DFT results

Na26GaNb7O32 (space group P1); r²SCAN; E_form -2.28 eV per atom
LiSrScN2 (space group P21/c); r²SCAN; E_form -1.20 eV per atom